Simulation summary

PBEsol gives Er-doped m-HfO₂ (P21/c), 6.25 cat% Er, with 1.56% compensating O vacancies (clamped to the polar phase's (111) plane at 0% biaxial strain, in its own lowest orientation, one quasi-random Hf30Er2O63 cell) (remark: not checked against measurements; the monoclinic phase is strongly distorted) a mean static permittivity (at fixed strain) of 24.0, a static permittivity normal to the film (at fixed strain, with its long axis at about 55° to the film's normal, its twofold axis at about 55° to the film's normal and the normal within its acute angle) of 22.0, a mean optical permittivity of 4.88, a lowest principal static permittivity (at fixed strain) of 16.5, a middle principal static permittivity (at fixed strain) of 22.7 and a highest principal static permittivity (at fixed strain) of 32.9.
CCSD(T)//ωB97X-D3(BJ) gives the gas-phase dissociative ionization e⁻ + AlH(NCO) → Al(NCO)⁺ + H + 2 e⁻ (remark: not checked against measurements) a thermochemical threshold energy at 0 K of 10.69 eV.
r²SCAN predicts that the polar Pca2₁ phase of HfO₂ with 6.25 cat.% La and 3.12 cat.% W (stress-free, one quasi-random Hf29La2WO64 cell, uniform polarization reversal through the tetragonal structure) (remark: the same calculation in r2SCAN+rVV10 missed its lab check; real films switch at far lower fields) has an intrinsic coercive field from the path's steepest slope (forward) of 11.0 MV/cm and an intrinsic coercive field from the path's steepest slope (backward) of 11.9 MV/cm.
DD-PBE0 gives the N-for-O substitution in amorphous In-Zn oxide with 1 In to every 2 Zn (at an O site originally bonded to Zn at 1.88 Å, Zn at 1.92 Å, Zn at 1.94 Å, Zn at 2.12 Å, Fermi level at the conduction band minimum, against ½N2 and ½O2) (remark: a learned potential made the glass; not checked against measurements, and a related check on crystals missed; a single hole may be bound too weakly; one site in one model) a formation energy (charge 0) of 4.63 eV.
rev-vdW-DF2//r2SCAN+rVV10 gives the reaction 1/2 H2(g) → H(surface) on H-covered diamond(100) at 19.8 H atoms/nm², starting from the clean (2×1) symmetric-dimer surface (1.01 nm² cell) (remark: r2SCAN+rVV10 missed its lab check on metals; a rebuilt layer, which a real surface needn't reach; r2SCAN+rVV10's magnetism here may be an artefact) a mean reaction energy (from zero up to this coverage) of -1.46 eV and a mean reaction energy (from 15.8 per nm² up to this coverage) of 0.20 eV.
RPBE predicts that the point defect Al_Ag in silver (remark: the same calculation in PBEsol missed its lab check) has an isotropic principal value of the elastic dipole (positive if it expands the crystal) of -1.8 eV.
PBEsol ΔSCF on r2SCAN+rVV10 geometries predicts that an S atom (bonded to H and C, and to Ga of the surface) of intact adsorbed EtSH on bare non-crystalline InGaZnO₄ (coverage 0.86 per nm²) (remark: not checked against measurements; one small patch, and a learned potential made the glass; at best metastable, as a reacted form is lower) has a core-level S 2p3/2 binding-energy shift (relative to S bonded to H and C in gaseous EtSH) of 0.19 eV.
optB88-vdW//rev-vdW-DF2 predicts that copper dialuminide(310) surface in I4/mcm (outer planes as cut: Al/Al/Al/Al at depths of 0.0/0.1/1.3/1.4 Å, axes: 6.0 × 6.0 × 4.9 Å) (remark: not checked against measurements) has a work function of 4.08 eV.
PBE0-D3(BJ)//ωB97X-D3(BJ) predicts that the gas-phase ion-pair formation e⁻ + HfF4(py) → HfF4⁻ + pyridine⁺ + e⁻ (py: pyridine) (remark: not checked against measurements) has a thermochemical threshold energy at 0 K of 9.61 eV.
r2SCAN+rVV10 predicts that a (100) superlattice of anatase TiO2 and ZrO2 (2 and 1 cation planes in turn, stress-free, space group C2/m) (remark: not checked against measurements) has a computed band gap of 2.78 eV.
r2SCAN+rVV10 predicts that Ti(NMe2)4 adsorbed on bare monoclinic ZrO2(-111) (coverage 0.75 per nm², intact) (remark: not checked against measurements) has an adsorption energy (negative if bound) of -3.02 eV.
HSE06 + transition-state theory with a kT/h prefactor predicts that a near-interface N dangling bond back-bonded to two Si for Si₃N₄ on polar GaN faces (1.8 Å into the amorphous Si3N4 from interface 2, the N face, (000-1), of GaN against Si3N4, total charge +1, reaction: among the atoms of N-H + H on an anion, a step that breaks N-H, N-Si and N-H and forms N-H, N-Si and N-H) (remark: one path at one site in one model; a more direct path may be much lower; more than one step, with one saddle converged; not checked against measurements) has a log10 of the zero-point-corrected forward rate per second (at 125 °C) of -7.3, a log10 of the zero-point-corrected forward rate per second (at 400 °C) of 1.2, a log10 of the zero-point-corrected reverse rate per second (at 125 °C) of -19.2 and a log10 of the zero-point-corrected reverse rate per second (at 400 °C) of -5.8.
PBEsol on r2SCAN geometries gives the recoil ejection of GeH from the surface of (100)-oriented Si₀.₅Ge₀.₅ (2×1 surface reconstruction, termination of 1 H/dimer atom) (kick along the outward normal to the group GeH as a whole, which has 2 Ge-Ge and 1 Ge-Si bonds to the surface and whose Ge lies 1.45 Å below the highest atom, 1.22 nm² cell at 0 K) (remark: not checked against measurements) a frozen-atom removal energy (to take neutral GeH far away with every atom frozen) of 6.09 eV.
transition-state theory on ωB97M-V//r2SCAN+rVV10 gives the reaction N-H* + Hf(NMe2)4 → N-Hf(NMe2)3* + HNMe2 (Hf(NMe2)4 = tetrakis(dimethylamido)hafnium) at a full inhibitor layer of dichlorodimethylsilane (bound by SiMe2Cl2 + H* → SiC2H6Cl* + HCl; 2.6 per nm²) on amorphous Si₃N₄ with surface densities of 4.3 NH₂ and 4.3 NH per nm² (1.16 nm² cell, gas at 10 Pa) (remark: not checked against measurements; its edge-sharing tetrahedra may be unusually reactive; one patch of a glass that a learned potential made; the slab has a lower form; with estimated vibrations) a log10 of the net rate per site in s⁻¹, ignoring competing reactions (150 °C) of -16.4, a log10 of the net rate per site in s⁻¹, ignoring competing reactions (250 °C) of -14.5 and a log10 of the net rate per site in s⁻¹, ignoring competing reactions (350 °C) of -13.3.
a collision-limit estimate on CCSD(T)//PBE0-D3(BJ) predicts that the gas-phase reaction [In(NMe2)]2 → 2 In(NMe2) (remark: not checked against measurements) has a log10 of an upper bound on the high-pressure rate constant in s⁻¹ (200 °C) of 5.1, a log10 of an upper bound on the high-pressure rate constant in s⁻¹ (300 °C) of 7.5 and a log10 of an upper bound on the high-pressure rate constant in s⁻¹ (400 °C) of 9.1.
ωB97X-D3(BJ) gives the gas-phase protolysis Si(CH3)3(N(CH3)2) + HI → SiI(CH3)3 + HN(CH3)2 a transition-state entropy at 298 K and 1 bar (relative to the separated reactants, singlet path, step 2 of 2) of -172.0 J/(mol K) and a zero-point contribution to the transition-state enthalpy (relative to the separated reactants, singlet path, step 2 of 2) of 26.8 kJ/mol.
LAK on r2SCAN geometries gives an O atom (bonded to 2 Ga and 1 Zn; 2.71 Å from the defect) at an O vacancy (charge 0; the missing O was bonded to 3 Ga; nearest metals Ga at 1.6 Å, Ga at 1.6 Å, Ga at 2.4 Å, Ga at 3.2 Å and Zn at 3.4 Å) in amorphous In-Ga-Zn oxide (In:Ga:Zn = 1:2:1) (remark: such values missed their lab check; a learned potential made the glass) a quadrupole coupling C_Q of ¹⁷O of 5.12 MHz.
rev-vdW-DF2 gives Au_2/α-Al₂O₃(0001) (clean surface) (lowest form found, unreacted with the surface) (remark: the same calculation in r2SCAN+rVV10 missed its lab check; the flat form isn't level) a binding energy per atom against isolated adatoms (positive if bound) of 1.05 eV, an energy to detach one atom as an isolated adatom of 2.11 eV, an energy per atom relative to the bulk metal of 1.30 eV and a binding energy per atom against free atoms (positive if bound) of 2.07 eV.
rev-vdW-DF2//r2SCAN+rVV10 gives (cyclopentadienyl)tris(dimethylamido)hafnium adsorbed on a full inhibitor layer of trichloro(propyl)silane (bound by Si(nPr)Cl3 → SiC3H7Cl2* + Cl*; 2.0 per nm²) on bare Cu(111) (1.48 nm² cell) (remark: not checked against measurements) a molecular adsorption energy (negative if bound) of -0.75 eV.
ωB97M-V/SMD//B3LYP-D4 with no outer waters predicts that the aqueous conversion of [Cu(NH3)4(H2O)2]²⁺ (octahedral, doublet) to [Cu(NH3)4]²⁺ (square planar, doublet) (balanced by liquid water) (remark: not checked against measurements) has a standard Gibbs energy change at 25 °C of 2.1 kJ/mol.
CCSD(T)//PBE0-D3(BJ) predicts that the gas-phase reaction Li(hfac) + H2O → Li(OH) + Hhfac (hfac: hexafluoroacetylacetonato) (remark: not checked against measurements) has a reaction enthalpy at 298 K of 179.5 kJ/mol.
PBEsol at r2SCAN's lattice gives the (F_O + Cu_Zn) complex in zinc oxide (charge +1, Cs symmetry) a mean distance from F to 3 Zn neighbours (for the defect's F) of 2.093 Å.
transition-state theory on r2SCAN+rVV10 predicts that the reaction Mo(cht)(CO)3 → Mo(cht)(CO)2* + CO (Mo(cht)(CO)3 = tricarbonyl(cycloheptatriene)molybdenum) at a full inhibitor layer of (dimethylamino)trimethylsilane (bound by SiMe3(NMe2) + H* → SiC3H9* + C2H7N; 2.8 per nm²), less one molecule per cell, on amorphous SiO2 with 4.1 OH per nm² (1.45 nm² cell, gas at 10 Pa) (remark: not checked against measurements; from a constrained structure, not a true saddle; one patch of a glass that a learned potential made; the slab has a lower form; with estimated vibrations) has a Arrhenius activation energy of the reaction from the adsorbed state (250 °C) of 2.00 eV, a log10 of the prefactor of the reaction from the adsorbed state in s⁻¹ (250 °C) of 12.8, a log10 of the rate constant of the reaction from the adsorbed state in s⁻¹ (250 °C) of -6.5, a log10 of the reverse rate constant in s⁻¹ (250 °C) of 6.5 and a log10 of the reaction probability per collision (250 °C) of -18.2.
PBEsol ΔSCF on r2SCAN geometries gives an added O atom (bonded to 2 Ti at 1.87 to 1.90 Å and 1 Hf at 2.09 Å; 1.5 Å into the amorphous HfO2 from the electrode's outer plane) at interstitial O (1.5 Å into the amorphous HfO2 from the electrode's outer plane) in a stack of amorphous HfO₂ sandwiched between TiN(001) electrodes with 5.2 additional O atoms/nm² (remark: atoms' shifts narrowly missed their lab check; one small model of the interface; the stack has a lower, rebuilt form; includes a wider rearrangement of the stack; atoms move off their sites; the shift's zero is unsure by a few tenths of an eV) a core-level O 1s binding-energy shift (relative to the mean line 3 to 5.5 Å from the metal in the amorphous HfO2 without the defect) of -0.32 eV, an initial-state part of the O 1s shift (relative to the mean line 3 to 5.5 Å from the metal in the amorphous HfO2 without the defect) of 0.34 eV and a final-state (screening) part of the O 1s shift (relative to the mean line 3 to 5.5 Å from the metal in the amorphous HfO2 without the defect) of -0.66 eV.
r²SCAN gives an O atom (bonded to 1 In and 2 Ga; 3.59 Å from the defect) at interstitial H (charge +1; as a hydroxyl; nearest metals Ga at 2.4 Å, Ga at 2.4 Å, Ga at 2.7 Å, Ga at 2.8 Å and Ga at 3.0 Å) in amorphous indium gallium oxide with an atomic In:Ga ratio of 1:2 (remark: not checked against measurements; a learned potential made the glass; includes a lasting rearrangement of the glass; without the cell's charged background, about 0.2 eV higher per unit of positive charge; with the core hole its sign may differ) an initial-state O 1s binding-energy shift (relative to its element's mean in the defect-free film) of -0.26 eV and an initial-state O 1s binding-energy shift (relative to the same atom without the defect) of 0.00 eV.
PBEsol gives amorphous Ta2Si (melt-quenched) (remark: a learned potential made the glass) a typical distance from Si to the nearest Si of 2.62 Å, a typical distance from Si to the nearest Ta of 2.54 Å and a typical distance from Ta to the nearest Ta of 2.76 Å.
r²SCAN predicts that a Zn atom (bonded to 5 O; 2.84 Å from the defect) at interstitial H (charge +1; as a hydroxyl; nearest metals Zn at 2.2 Å, Zn at 2.4 Å, Zn at 2.4 Å, Ga at 2.6 Å and Zn at 2.8 Å) in amorphous indium gallium zinc oxide with an atomic ratio of In:Ga:Zn = 1:3:6 (remark: such values missed their lab check; a learned potential made the glass; includes a lasting rearrangement of the glass) has a quadrupole coupling C_Q of ⁶⁷Zn of -21.2 MHz and a field-gradient asymmetry η of 0.23.
r2SCAN+rVV10 gives wurtzite GaN with 8.33% Ca and 8.33% Hf on the cation sublattice ((0001) film at 0% biaxial strain, one quasi-random Ga40Ca4Hf4N48 cell) (remark: this method missed its lab check) an optical permittivity perpendicular to c of 5.64 and an optical permittivity along c of 5.82.
r2SCAN+rVV10//rev-vdW-DF2 predicts that SiI₂* → SiI* + I* on the Si-terminated TaSi₂(101̄2) surface (remark: not checked against measurements; the surface itself rearranges) has a reaction energy (each species adsorbed separately) of -1.05 eV.
PBEsol ΔSCF on r2SCAN+rVV10 geometries predicts that a C atom (bonded to 3 H and N; one of 2 alike) of gaseous (dimethylamino)silane (SiH3(NMe2)) (isolated molecule) has a core-level C 1s binding energy (from the vacuum level, calibrated to one measured line) of 291.54 eV and a core-level C 1s binding-energy shift (relative to C bonded to 4 H in gaseous CH4) of 0.70 eV.
r²SCAN predicts that Sn substituting for Al at the Σ5 (310)[001] symmetric tilt grain boundary in CsCl-type RuAl (substituting on the most open Al site, one solute atom per 0.84 nm²) (remark: not checked against measurements) has a segregation energy from a substitutional site in bulk RuAl (negative if bound) of 0.05 eV.
r²SCAN predicts that a Ga atom (bonded to 4 O; 3.73 Å from the defect) at an O vacancy holding one H (charge +1; as H on metal; the missing O was bonded to 1 In, 1 Ga and 2 Zn; nearest metals Zn at 2.0 Å, Zn at 2.0 Å, Ga at 2.2 Å, In at 2.9 Å and Zn at 3.1 Å) in amorphous indium gallium zinc oxide with an atomic ratio of In:Ga:Zn = 2:1:2 (remark: not checked against measurements; a learned potential made the glass; includes a lasting rearrangement of the glass; without the cell's charged background, about 0.2 eV higher per unit of positive charge; with the core hole its sign may differ) has an initial-state Ga 1s binding-energy shift (relative to its element's mean in the defect-free film) of 0.05 eV and an initial-state Ga 1s binding-energy shift (relative to the same atom without the defect) of -0.07 eV.